DFT results

compound	symmetry	experimental value	method	remark	highest Γ-point phonon frequency [cm-1]
La3AsO3	C2/m	-	r²SCAN	without LO-TO splitting	487
Na(N2H4)2(BH4)	Cc, No. 9	-	r²SCAN	without LO-TO splitting	3499
C7H16NPSi	P21/m, No. 11	-	r²SCAN+rVV10	without LO-TO splitting	3110
CrH16C8O2Br2	P-1, No. 2	-	r²SCAN+rVV10	without LO-TO splitting	3127
Mg2CoNb2O8	C2/c, No. 15	-	r²SCAN+U	without LO-TO splitting	857
Cs2Ni(SO4)2·6H2O	P21/c	-	r²SCAN+U	without LO-TO splitting	3487
CrVF6	R-3	-	r²SCAN+U	without LO-TO splitting	620
Mg3Ir3Si8	F-43m, No. 216	-	r²SCAN	without LO-TO splitting	453
Zn(IO3)(OH)	Cc, No. 9	-	r²SCAN+rVV10	without LO-TO splitting	3672
TmMoO4Cl	C2/m, No. 12	-	r²SCAN	without LO-TO splitting	973
Hf4CN3	R-3m, No. 166	-	r²SCAN	without LO-TO splitting	621
MgSb4Se7	P-3m1	-	r²SCAN+rVV10	without LO-TO splitting	265
La2ScInO6	P21/c	-	r²SCAN	without LO-TO splitting	643
Si	I-43m, No. 217	Si (diamond, Fd-3m): highest zone-centre phonon = 15.56 THz, or 519 cm⁻¹ (Raman spectroscopy)	r²SCAN	without LO-TO splitting	529
Ga2Te2Se	Cc, No. 9	-	r²SCAN+rVV10	without LO-TO splitting	273
LiMnO4·3H2O	P63mc, No. 186	-	r²SCAN+rVV10	without LO-TO splitting	3640